Simulation summary

Calculations on a short-circuited Pt(111)/Hf₀.₅Zr₀.₅O₂(111)/Pt(111) capacitor with the film in the ferroelectric Pca2_1 phase (6 cation planes thick, ordered alloy, fcc Pt strained to fit the film, abrupt single-domain model, polarization counted from cubic fluorite, with 1 O removed for each outermost cation at its top interface, polarized toward the top interface) with r2SCAN+rVV10 (remark: not checked against measurements; the film became polar in the plane at an interface) yield a mean out-of-plane polar cation-anion offset in the bulk of 0.17 Å.
Calculations on a shorted capacitor of polar (Pca21) Hf0.5Zr0.5O2 (001) between Ta-ended TaN(111) electrodes (8 cation planes thick, ordered alloy, rock-salt TaN strained to fit the film, abrupt single-domain model, polarization counted from cubic fluorite, with 1/2 N added for each outermost cation at its top interface, polarized toward the top interface) with r2SCAN+rVV10 (remark: not checked against measurements; the film became distorted at an interface) yield a mean out-of-plane polar cation-anion offset in the bulk of 0.29 Å.
With r2SCAN+rVV10, we obtain for a wurtzite Al₀.₆₇Sc₀.₃₃N(0001) film sandwiched between two Mo(110) electrodes under short-circuit boundary conditions (8 cation planes thick, ordered alloy with zigzag chains of the rarer cation, bcc Mo strained to fit the film, abrupt single-domain model, with Pt in place of the metal of the electrode's first plane at its top interface, polarized away from the top interface) (remark: not checked against measurements) a mean out-of-plane polar cation-anion offset in the bulk of 0.50 Å.
Calculations on (0001)-oriented wurtzite-type ZnO between Re(0001) electrodes at zero bias (8 cation planes thick, hcp Re strained to fit the film, single domain) with r2SCAN+rVV10 (remark: not checked against measurements) yield a mean out-of-plane polar cation-anion offset in the bulk of 0.63 Å.
With r2SCAN+rVV10, we obtain for a short-circuited TaN(111)/Al₀.₈₆B₀.₁₄N(0001)/TaN(111) capacitor with a wurtzite film and Ta-terminated electrodes (monodomain film with 8 cation planes, chemically ordered with the minority cation in zigzag chains, lattice mismatch taken up by straining the rocksalt TaN) (remark: not checked against measurements) a mean out-of-plane polar cation-anion offset in the bulk of 0.56 Å.